Compound, Space group, System, Functional, Remark, Result, experiment
corundum-type In2O3, #167, "neutral V_In, 30-atom simulation cell", LDA, -, M_tot per cell 3 μ_B; highest spin moment of any atom 0.554 μ_B, -
ZrO2, P42/nmc, "(100) surface, 16.3 Å film", HSE06, -, theoretical min. direct gap 5.051 eV, "ZrO2 (tetragonal, P42/nmc): smallest direct gap = 5.87 eV (film, nanostructure, 5 nm layers in Al2O3 nanolaminate, Al2O3 absorption subtracted, optical transmission and reflection)"
triclinic W2HfMoSe8, #1, -, rev-vdW-DF2, -, average volume per atom 21.2 Å³ per atom, -
trigonal SnGeSe4, #164, "In_Sn, 1 out of 4", PBE+D3(BJ), doubtful, density of electronic states g(E) within roughly 0.4 eV on either side of the Fermi level 0.368 states/eV per atom, -
alpha-cristobalite SiO2, #92, "(001) surface plane, slab thickness = 8.7 Å", PBE, -, E_vac − E_VBM 8.09 eV, SiO2 (amorphous): ionisation energy = 9.4 eV
trigonal Ag2MnSiO4, #164, "Pb_Ag, (0001) biaxial strain ε_∥ = +3% (ordered-cell indexing), 25% Pb", PBEsol, -, lattice parameter a 2.845 Å; unit-cell parameter c 16.16 Å; average bond length at the dopant site (8 nearest neighbors) 2.956 Å; atomic volume change ΔΩ/Ω_0 1.997 %, -
CdTe, -, "(10-10) surface slab, thickness of about 12 Å, with substitution of the outermost Te by S", PBE0@PBE, -, CBM depth below vacuum 4.08 eV, -
rhombohedral In2SeS, #160, "nanosheet, N = 4 layers", rVV10, -, hole effective mass (harmonic mean over directions) 2.302 m₀, -
arsenopyrite (FeAsS), -, "(100) surface plane, slab thickness = 5.2 Å", PBEsol, doubtful: it includes the strain energy of another functional's geometry, surface energy γ 1.59 J m-2, -
monoclinic Sn3GeO8, #10, "neutral Li_i, 24-atom simulation cell", PBE, -, largest displacement magnitude among host-lattice atoms 0.260 Å, -
InGa4P2As3, R3m, "Ge substituting for In, 1 in 4", PBE, -, lattice parameter a 4.054 Å; unit-cell parameter c 49.74 Å; average bond length at the dopant site (4 nearest neighbors) 2.502 Å; atomic volume change ΔΩ/Ω_0 -0.342 %, -
cubic Ca4SeS3, #221, -, PBEsol, -, bulk modulus B_0 59 GPa, -
Au5Cd8, I-43m, "Ga substituting for Au (13-fold site), 1 in 10", r²SCAN, doubtful, substitution energy E_sub 0.54 eV, -
monoclinic Au3CuSn4, #12, "(100) surface plane, slab thickness = 5.4 Å", PET-OMAD-S (machine-learned potential), -, surface energy γ 0.97 J m-2, -
monoclinic PdTaNbSe6, #8, "nanosheet, 1 monolayer", PBE, doubtful: it includes the strain energy of another functional's geometry, E_f -0.69 eV atom⁻¹, -
orthorhombic SnGeSe2, #26, "nanosheet, N = 2 layers", rev-vdW-DF2, doubtful, CBM depth below vacuum 3.47 eV, -
trigonal Mo2SeTe3, #156, "neutral Mo_Te (site 3 of 3), pure-element reservoirs, 24-atom supercell", rev-vdW-DF2, -, energy of formation 3.99 eV, -
monoclinic MgSn3O4, #11, -, WC, -, average volume per atom 15.6 Å³ per atom, -
trigonal Mg2SnZn3S3Se3, #157, "(10-10) surface plane, slab thickness = 6.0 Å", r2SCAN+D3(BJ)-ATM, -, theoretical band-gap energy 1.58 eV, -
layered hexagonal AlN, -, -, PBE, doubtful: it includes the strain energy of another functional's geometry, E_f -1.31 eV atom⁻¹, AlN (P63mc): formation enthalpy = -318 kJ/mol (298.15 K)
rhombohedral SiGe, #166, "(0001) surface plane, H-capped slab of thickness 6.5 Å", PBE0@PBE, -, CBM depth below vacuum 2.82 eV, -
PdAu2, -, "(001) surface slab, ≈12-Å-thick layer", LDA+SOC, -, theoretical band-gap energy 0.00 eV, -
TiGeSi2O8, C2, -, r²SCAN, -, density ρ 2.666 g/cc; mean NN distance 1.645 Å; lattice parameter a 7.293 Å; unit-cell edge length b 7.278 Å; unit-cell parameter c 7.151 Å; conventional unit cell angle β 90.88 deg, -
tetragonal LiInO2, #141, "(100) surface plane, slab thickness = 6.5 Å", PBE, doubtful: it includes the strain energy of another functional's geometry, surface energy γ 0.62 J m-2, -
tetragonal Cs3BrI2, #123, "(110) surface plane, slab thickness = 6.3 Å", RPBE, -, CBM depth below vacuum 1.25 eV, -
monoclinic VMoH, #8, "(010) surface plane, slab thickness = 4.7 Å", PBE, -, density of electronic states g(E) within roughly 0.2 eV on either side of the Fermi level 0.888 states/eV per atom, -
khatyrkite (Al2Cu), -, "(100) surface plane, slab thickness = 6.0 Å", PBEsol, -, workfunction 4.54 eV, -
tetragonal LaCu2Si2, #139, "(100) surface plane, slab thickness = 4.2 Å", PBE, -, surface energy γ 1.37 J m-2, -
trigonal VSSe, #156, "nanosheet, N = 4 layers", PBEsol, doubtful, workfunction 4.97 eV, -
orthorhombic Pd3PtS4, #69, -, MACE-MPA-0 (machine-learned potential), -, E_f -0.42 eV atom⁻¹, -
tetragonal Al2SbAs, #115, -, HSE06@PBE, -, theoretical band-gap energy 1.30 eV, -
MoS2, -, "neutral V_S in a sheet, 36-atom simulation cell, biaxially strained in-plane by -2.4%", PBE, -, CBM depth below vacuum 4.62 eV, -